1. normal-density amorphous SiO2 generated by bond switching, one Kr atom, at the minimum-energy site of one simulation cell, centre 3.6 Å from the closest atom of the guest-free glass, closest contact Kr···O = 3.61 Å: r2SCAN on r2SCAN+rVV10 geometries (remark: not checked against measurements; the glass is a bond-switching model) E_sol (vs. free gas, < 0 if bound) -0.10 eV